First-principles data

According to r2SCAN+rVV10, TaSbSe4 [C2/m] has a DOS(EF) (with SOC) of 0.17 per eV per atom. At the r2SCAN+rVV10 level, BaSrSn2Sb [Imm2] shows a DOS(EF) (with SOC) of 0.36 per eV per atom. At the DFT (r2SCAN) level, PrPdPb [P-62m] shows a DOS(EF) (with SOC) of 0.37 per eV per atom. At the DFT (r2SCAN) level, Zr5Sn3O [P63/mcm] shows a DOS(EF) (with SOC) of 0.55 per eV per atom. At the DFT (r2SCAN) level, La2Rh6SnB [R-3m] shows a DOS(EF) (with SOC) of 0.63 per eV per atom. According to DFT (r2SCAN), Li2ScOsO6 [P21/c] has a DOS(EF) (with SOC) of 0.35 per eV per atom and a cohesion energy calculated with SO coupling of 5.30 eV atom⁻¹. According to DFT (r2SCAN), KNiNp2S4 [Cmcm] has a DOS(EF) (with SOC) of 0.41 per eV per atom. According to DFT (r2SCAN), CaNi4Sn [F-43m] has a DOS(EF) (with SOC) of 0.81 per eV per atom. At the DFT (r2SCAN) level, BaPd2Sn2 [C2/m] shows a DOS(EF) (with SOC) of 0.51 per eV per atom. At the r2SCAN+rVV10 level, La3CTe2 [C2/c] shows a DOS(EF) (with SOC) of 0.43 per eV per atom. At the DFT (r2SCAN) level, W2Rh5Pt5 [C2/m] shows a DOS(EF) (with SOC) of 0.81 per eV per atom and a cohesion energy calculated with SO coupling of 5.83 eV atom⁻¹. At the DFT (r2SCAN) level, Pd6AuSb [P-6m2] shows a DOS(EF) (with SOC) of 0.48 per eV per atom. According to DFT (r2SCAN), YbU4N5 [R-3m] has a DOS(EF) (with SOC) of 1.08 per eV per atom. At the r2SCAN+rVV10 level, RhTiTe4 [C2/m] shows a DOS(EF) (with SOC) of 0.40 per eV per atom. At the r2SCAN+U+rVV10 level, vacancy-ordered double perovskite Cs2CrI6 shows a DOS(EF) (with SOC) of 0.90 per eV per atom. At the DFT (r2SCAN) level, MgIr8 [I4/mmm] shows a DOS(EF) (with SOC) of 0.74 per eV per atom and a cohesion energy calculated with SO coupling of 5.92 eV atom⁻¹. According to DFT (r2SCAN), PtAg3 [P-6m2] has a DOS(EF) (with SOC) of 0.34 per eV per atom. According to r2SCAN+rVV10, Ba3GaBi [C2/m] has a DOS(EF) (with SOC) of 0.21 per eV per atom. According to DFT (r2SCAN), Pd7Te3 [C2/m] has a DOS(EF) (with SOC) of 0.58 per eV per atom. At the DFT (r2SCAN) level, Hf2AgIn [P4/mmm] shows a DOS(EF) (with SOC) of 0.72 per eV per atom. According to DFT (r2SCAN), Ti5Sb8 [I4122] has a DOS(EF) (with SOC) of 0.45 per eV per atom. According to DFT (r2SCAN), Y5Rh2Te [I4/mcm] has a DOS(EF) (with SOC) of 0.90 per eV per atom. At the DFT (r2SCAN) level, Pt6AuAl [P4/mmm] shows a DOS(EF) (with SOC) of 0.93 per eV per atom. According to r2SCAN+rVV10, BiSnSe3 [P21/m] has a DOS(EF) (with SOC) of 0.32 per eV per atom.